| formula | system | method | remark | C_Q (e²qQ/h) of ⁷¹Ga [MHz] | quadrupolar asymmetry |
|---|---|---|---|---|---|
| amorphous InGaZnO4 of low density (4.75 g/cm³) | Ga atom (bonded to 4 O; 3.84 Å from the defect) at an O vacancy holding one H (charge -1; as H on metal; the missing O was bonded to 3 In; nearest metals In at 2.0 Å, In at 2.2 Å, In at 2.3 Å, Ga at 3.2 Å and Zn at 3.6 Å) | DFT-r2SCAN | such values missed their lab check; a learned potential made the glass; it may ionize in a larger cell; metals trap two of the electrons, and in HSE06 such forms are almost never as stable as charge +1 | -22.7 | 0.36 |